Task: estimate the transition-state theory on r2SCAN+rVV10 result for MoO2Cl2 adsorbed on a full inhibitor layer of ethanol (bound by EtOH + OH* → C2H5O* + H2O; 3.4 per nm²), less one molecule per cell, on amorphous MoO3 slab with a surface OH density of 4.1 per nm², modeling the native oxide on molybdenum (10 Pa gas pressure, 1.46 nm² cell) (remark: not checked against measurements; one patch of a glass that a learned potential made; with estimated vibrations).
Answer: log10 of the equilibrium fractional coverage by the intact molecule, ignoring reactions (400 °C) -7.7

Q: What does transition-state theory on optB88-vdW//r2SCAN+rVV10 give for the reaction N-H* + Ir(MeCp)(chd) → N-Ir(MeCp)(chd·H)* (Ir(MeCp)(chd) = (1,3-cyclohexadiene)(methylcyclopentadienyl)iridium) on amorphous Si3N4 film surface with NH2 and NH site densities of 4.3 and 4.3 nm⁻², respectively (10 Pa gas pressure, 1.16 nm² cell) (remark: r2SCAN+rVV10 missed its lab check on sticking probabilities; its edge-sharing tetrahedra may be unusually reactive; one patch of a glass that a learned potential made; the saddle may be that of another motion; the slab has a lower form; with estimated vibrations)?
A: The log10 of the rate constant of the reaction from the adsorbed state in s⁻¹ (250 °C) is -5.8.

Q: What does transition-state theory on r2SCAN+rVV10 give for tricarbonyl(trimethylenemethane)ruthenium adsorbed on a full inhibitor layer of (dimethylamino)trimethylsilane (bound by SiMe3(NMe2) → SiC3H9* + C2H6N*; 1.2 per nm²) on W(110) + (2×1)-O(3-fold hollow) at θ = 1/2 (10 Pa gas pressure, 1.70 nm² cell) (remark: not checked against measurements; the inhibitors move aside, over an unknown barrier; with estimated vibrations)?
A: The log10 of the equilibrium fractional coverage by the intact molecule, ignoring reactions (250 °C) is -7.1.

Q: What does transition-state theory on ωB97M-V//r2SCAN+rVV10 give for tetrakis(dimethylamido)hafnium adsorbed on a full inhibitor layer of imidazole (bound by imidazole + OH* → C3H3N2* + H2O; 3.3 per nm²), less one molecule per cell, on a-HfO2 (6.7 OH/nm²) (supercell area of 1.19 nm²) (remark: not checked against measurements; a better pose may have been missed; one patch of a glass that a learned potential made; with estimated vibrations)?
A: The Arrhenius activation energy of molecular desorption (250 °C) is 1.30 eV, the log10 of the rate constant of molecular desorption in s⁻¹ (150 °C) is 3.5, the log10 of the rate constant of molecular desorption in s⁻¹ (250 °C) is 6.5 and the log10 of the rate constant of molecular desorption in s⁻¹ (350 °C) is 8.5.

Q: What does optB88-vdW//r2SCAN+rVV10 give for Si(NCO)4 adsorbed on a full inhibitor layer of (dimethylamino)trimethylsilane (bound by SiMe3(NMe2) + H* → SiC3H9* + C2H7N; 2.8 per nm²) on a-SiO2 (4.1 OH/nm²) (supercell area of 1.45 nm²) (remark: not checked against measurements; one patch of a glass that a learned potential made; the slab has a lower form)?
A: The molecular adsorption energy (negative if bound) is -0.97 eV.

Q: What does transition-state theory on optB88-vdW//r2SCAN+rVV10 give for the reaction CoCp2 → C10H9Co* + H* (by C-H scission; CoCp2 = bis(cyclopentadienyl)cobalt) at a full inhibitor layer of acetic acid (bound by AcOH → C2H3O2* + ½ H2; 7.6 per nm²), less one molecule per cell, on bare Ru(0001) (1.57 nm² cell, gas at 10 Pa) (remark: not checked against measurements; assumes that the H is carried off; with estimated vibrations)?
A: The log10 of the net rate per site in s⁻¹, ignoring competing reactions (150 °C) is -19.9, the log10 of the net rate per site in s⁻¹, ignoring competing reactions (250 °C) is -16.4 and the log10 of the net rate per site in s⁻¹, ignoring competing reactions (350 °C) is -13.7.

Q: What does rev-vdW-DF2//r2SCAN+rVV10 give for H2 adsorbed on a full inhibitor layer of 1,3-dimethylimidazol-2-ylidene (bound by IMe → C5H7N2* + ½ H2; 3.4 per nm²) on Cu (111), bare (supercell area of 1.48 nm²) (remark: r2SCAN+rVV10 missed its lab check on layers' densities and losses)?
A: The molecular adsorption energy (negative if bound) is -0.06 eV.

Q: What does transition-state theory on ωB97M-V//r2SCAN+rVV10 give for bis(cyclopentadienyl)ruthenium adsorbed on hydrogen-passivated Si0.5Ge0.5(100)-(2×1) surface with a single H on every dimer atom (10 Pa gas pressure, 1.22 nm² cell) (remark: not checked against measurements; one random arrangement of the alloy)?
A: The log10 of the equilibrium fractional coverage by the intact molecule, ignoring reactions (250 °C) is -6.5.

Q: What does optB88-vdW//r2SCAN+rVV10 give for the reaction O-H* + HfCl4 → O-HfCl3* + HCl at a full inhibitor layer of aniline (bound by aniline + OH* → C6H6N* + H2O; 4.9 per nm²), less one molecule per cell, on hydroxylated wurtzite ZnO(0001), with 5.6 bridging OH per nm² (1.44 nm² cell) (remark: not checked against measurements; from a constrained structure, not a true saddle; the polar slab has an unscreened field; the reference layer relaxed to a lower form; the true top may be higher)?
A: The transition-state energy (relative to the separated reactants) is 0.74 eV, the activation barrier (from the adsorbed state) is 1.46 eV and the shift of the transition-state energy by the inhibitor (inhibited less uninhibited surface, each at its best site) is 3.34 eV.

Q: What does transition-state theory on r2SCAN+rVV10 give for the reaction Ge-H* + PH2(tBu) → Ge-PH(tBu)* + H2 (PH2(tBu) = (tert-butyl)phosphine) on Ge(100)-(2×1) with H-Ge-Ge-H surface dimers (one H per dimer atom) (10 Pa gas pressure, 1.28 nm² cell) (remark: this method missed its lab check on sticking probabilities; with estimated vibrations)?
A: The log10 of the net rate per site in s⁻¹, ignoring competing reactions (150 °C) is -18.2, the log10 of the net rate per site in s⁻¹, ignoring competing reactions (250 °C) is -14.8, the log10 of the net rate per site in s⁻¹, ignoring competing reactions (350 °C) is -12.4 and the log10 of the net rate per site in s⁻¹, ignoring competing reactions (450 °C) is -10.7.

Q: What does transition-state theory on optB88-vdW//r2SCAN+rVV10 give for the reaction Ru(EtCp)2 → C14H17Ru* + H* (by C-H scission, on the surface's metal atoms; Ru(EtCp)2 = bis(ethylcyclopentadienyl)ruthenium) at a full inhibitor layer of 2,2,6,6-tetramethyl-3,5-heptanedione (enol) (bound by Hthd → C11H19O2* + ½ H2; 1.7 per nm²), less one molecule per cell, on bare TiN(100) (1.78 nm² cell, gas at 10 Pa) (remark: not checked against measurements; a higher saddle may lie on the way; assumes that the H is carried off; no saddle was found; other bonds change too; the products lie above the transition state; with estimated vibrations)?
A: The log10 of the net rate per site in s⁻¹, ignoring competing reactions (150 °C) is 0.5, the log10 of the net rate per site in s⁻¹, ignoring competing reactions (250 °C) is 2.6 and the log10 of the net rate per site in s⁻¹, ignoring competing reactions (350 °C) is 2.2.

Q: What does rev-vdW-DF2//r2SCAN+rVV10 give for the reaction C4H10N* + H2 → BuNH2 + H* at a full inhibitor layer of butylamine (bound by BuNH2 → C4H10N* + ½ H2; 5.9 per nm²) on bare Mo(110) (1.54 nm² cell) (remark: r2SCAN+rVV10 missed its lab check on layers' densities and losses)?
A: The reaction energy (from the separated reactants to the adsorbed products) is -0.21 eV, the reaction energy (from the separated reactants to the separated products) is 0.84 eV and the desorption energy of the gaseous product is 1.06 eV.

Q: What does r2SCAN+rVV10 give for the reaction C2H3O2* + H2 → AcOH + H* at a full inhibitor layer of acetic acid (bound by AcOH → C2H3O2* + ½ H2; 5.2 per nm²) on distorted cubic TaN(100), bare (supercell area of 1.54 nm²) (remark: this method missed its lab check on layers' densities and losses; the ideal slab's distortion is peculiar to this cell)?
A: The reaction energy (from the separated reactants to the adsorbed products) is 0.94 eV.

Q: What does r2SCAN+rVV10 give for H2O adsorbed on a full inhibitor layer of 3-hexyne (bound by hexyne + H* → C6H11*; 2.8 per nm²) on wurtzite CoO(0001) with 5.7 bridging OH per nm² (a model of cobalt's native oxide) (1.40 nm² cell) (remark: includes a rearrangement of the surface)?
A: The shortest distance from the molecule's O to the surface's Co is 2.03 Å, the shortest distance from the molecule's H to the surface's O is 1.63 Å, the shortest distance from the molecule's O to the surface's H is 2.22 Å, the elongation of the molecule's most stretched O-H bond on adsorption is 4 % and the net Bader charge of the adsorbed molecule is 0.00 e.

Q: What does transition-state theory on r2SCAN+rVV10 give for HfCl4 adsorbed on a full inhibitor layer of aniline (bound by aniline → C6H6N* + ½ H2; 3.0 per nm²), less one molecule per cell, on Rh (111), bare (10 Pa gas pressure, 0.99 nm² cell) (remark: not checked against measurements; r2SCAN+rVV10's magnetism here may be an artefact; the inhibitors move aside, over an unknown barrier; with estimated vibrations)?
A: The log10 of the equilibrium fractional coverage by the intact molecule, ignoring reactions (250 °C) is 0.0.

Task: estimate the optB88-vdW//r2SCAN+rVV10 result for tetraisopropoxohafnium adsorbed on Si(100)-(2×1) with H-Si-Si-H surface dimers (one H per dimer atom) (supercell area of 2.36 nm²) (remark: not checked against measurements).
Answer: molecular adsorption energy (negative if bound) -1.04 eV

Q: What does r2SCAN+rVV10 give for the reaction C4H7O2* + H2 → nPrCOOH + H* at a full inhibitor layer of butanoic acid (bound by nPrCOOH + OH* → C4H7O2* + H2O; 4.5 per nm²) on amorphous Al2O3 with 7.2 OH per nm² (1.11 nm² cell) (remark: one patch of a glass that a learned potential made; the reference surface relaxed to a lower form; the slab has a lower form)?
A: The Bader charge of the reacting Al atom at the transition state is 2.59 e and the Bader charge of the reacting O atom at the transition state is -1.25 e.